{"compound": "amorphous oxide of In and Ga in the atomic ratio 1:1", "system": "Ga atom (bonded to 5 O at 1.87 to 2.02 Å), defect-free, quenched sample 8", "method": "r²SCAN", "remark": "such values missed their lab check; a learned potential made the glass", "⁷¹Ga C_Q [MHz]": 15.5, "ηQ": 0.71}
{"compound": "MoF6 on Si/Mo(321) at an Si precoverage of 5.4 atoms/nm²", "system": "1.11 nm² cell", "method": "optB88-vdW//rev-vdW-DF2", "remark": "the same calculation in rev-vdW-DF2 missed its lab check on clean surfaces", "adsorption energy ΔE_ads (exothermic negative) [eV]": -2.24}
{"compound": "H transfer to the surface (AlH(CH3)2* → Al(CH3)2* + H*) on the Al-terminated Al3Ti(110) slab with a preadsorbed Br layer of 8.6 atoms nm⁻²", "system": "1.4 nm² cell", "method": "rev-vdW-DF2", "remark": "this method missed its lab check on clean surfaces' barriers; the layer has a lower arrangement that the search missed; the surface itself rearranges; counts from the reactant's rearranged layer; may include a further rebuilding of the surface; a lower path, on which other bonds change too, may exist; any barrier to entering the layer is left out", "saddle-point energy with respect to the gaseous reactant [eV]": -0.55}
{"compound": "amorphous oxide of Ga and Zn in the atomic ratio 1:5", "system": "Zn atom (with a share of the trapped electrons; neighbours O at 2.02, 2.03 and 2.24 Å; nearest metal Zn at 2.45 Å; 3.75 Å from the defect) at interstitial H (charge -1; as a hydroxyl; nearest metals Ga at 2.4 Å, Zn at 2.6 Å, Zn at 2.7 Å, Zn at 2.8 Å and Zn at 2.8 Å)", "method": "r2SCAN ΔSCF", "remark": "not checked against measurements; a learned potential made the glass; metals trap two of the electrons, and in HSE06 such forms are almost never as stable as charge +1; includes a lasting rearrangement of the glass; without the cell's charged background, about 0.2 eV higher per unit of positive charge", "Zn 2p core-level binding energy shift relative to the Zn average in the defect-free film [eV]": -0.09}
{"compound": "an O vacancy near the interface of orthorhombic HfO2(100) on amorphous SiO2", "system": "3.3 Å into the amorphous SiO2 from interface 2, at a site bonded to 2 Si", "method": "HSE06", "remark": "one site in one model; shallow levels aren't counted", "most stable charge state for EF at the valence band maximum of orthorhombic HfO2 [e]": 2, "stable charge state with the Fermi level at the CBM of orthorhombic HfO2 [e]": 0.00}
{"compound": "C", "space_group": "Fd-3m", "system": "Ge on C's site next to Mg on C's site, charge -1, spin 1/2, about Cs symmetry, nucleus: C with 4 C at 1.52 to 1.55 Å, 4.27 Å from the atom with the most spin", "method": "HSE06", "¹³C Fermi contact term a [MHz]": 20.0, "¹³C anisotropic hyperfine parameter b (A∥ = a + 2b) [MHz]": 1.21, "atomic spin population (Voronoi partitioning) [electrons]": 0.013, "Ns↑ − Ns↓ in the atom's PAW sphere [electrons]": 0.003, "p-orbital spin population in the atom's PAW sphere [electrons]": 0.005}
{"compound": "clean C54-TiSi2(001)", "system": "C atom (bonded to 3 H and N, and to Ti of the surface; one of 2 alike) of intact adsorbed Ta(NMe2)5, coverage 0.64 per nm²", "method": "PBEsol ΔSCF on r2SCAN+rVV10 geometries", "remark": "not checked against measurements; the thin slab distorts; the surface is metastable, as it has a lower form; at best metastable, as a reacted form is lower", "C 1s XPS chemical shift vs. C bonded to 3 H and N in gas-phase Ta[N(CH3)2]5 (adsorbate-free surface work function added) [eV]": -1.03}
{"compound": "threefold-coordinated Ge with two Si and one Ge neighbours and an unpaired dangling bond, near SiO2 on relaxed Si0.25Ge0.75(001)", "system": "0.9 Å into the Si0.25Ge0.75 from interface 1, total charge 0, reaction: Ge• + H2O → Ge-OH + H", "method": "r²SCAN", "remark": "one path at one site in one model; the released atom ends up bonded, not free; the products have a lower arrangement; not checked against measurements", "final-state energy relative to the isolated neutral dangling bond and gas-phase H2O [eV]": 0.32}
{"compound": "polar o-Hf0.5Zr0.5O2 co-doped on the cation sublattice with Zn (6.25%) and W (6.25%)", "system": "stress-free, one quasi-random Hf14Zr14Zn2W2O64 cell, lowest unconstrained path found for polarization reversal in 32 formula units", "method": "r2SCAN+rVV10", "remark": "not checked against measurements", "ferroelectric switching barrier [meV per formula unit]": 29.2}
{"compound": "ligand substitution [Mn(H3SiO4)(H2O)5]⁺ + H3SiO4⁻ → [Mn(H3SiO4)2(H2O)4] + H2O in aqueous solution", "system": "ligand, in any protonation state: silicate", "method": "PBE0-D3(BJ)/SMD//B3LYP-D4 with no outer waters", "remark": "the same calculation in ωB97M-V/SMD missed its lab check; the method's mean absolute error on like measurements is 10.0 log units", "log10 of the association constant at 25 °C": 9.4}
{"compound": "gaseous 1-C4H8", "system": "name: 1-butene", "method": "binary-encounter-Bethe (BEB) theory on G0W0 levels//ωB97X-D3(BJ)", "remark": "not checked against measurements", "total electron-impact ionization cross section Q_ion(70 eV) [Å²]": 11.2, "total electron-impact ionization cross section Q_ion(100 eV) [Å²]": 10.8, "total electron-impact ionization cross section Q_ion(200 eV) [Å²]": 8.50, "total electron-impact ionization cross section Q_ion(500 eV) [Å²]": 4.94, "total electron-impact ionization cross section Q_ion(1000 eV) [Å²]": 2.98}
{"compound": "non-crystalline In–Ga–Zn oxide with [In]:[Ga]:[Zn] = 1:3:6", "system": "Zn atom (neighbours O at 1.89 and 1.90 Å; nearest metal Zn at 2.63 Å; 1.75 Å from the defect) with the most spin in its sphere at an O vacancy with one H 4.0 Å away (charge 0; as H on metal; the missing O was bonded to 1 Ga and 3 Zn; the metals nearest to the vacant site are Zn at 1.6 Å, Zn at 1.7 Å, Zn at 1.8 Å, Zn at 3.5 Å and Zn at 3.5 Å)", "method": "LAK on r2SCAN geometries", "remark": "not checked against measurements; a learned potential made the glass; the isotropic part lacks core polarization; this form is never the stable one in HSE06", "A_iso(⁶⁷Zn) [MHz]": 456, "⁶⁷Zn hyperfine tensor eigenvalue closest to zero [MHz]": 444, "intermediate-magnitude principal value of the ⁶⁷Zn hyperfine tensor [MHz]": 447, "⁶⁷Zn hyperfine tensor eigenvalue of greatest magnitude [MHz]": 477}